Compound; Space group; Theory; Magnetization M [μB per atom]
PbMnMgF6; #149; HSE06 hybrid DFT; 0.6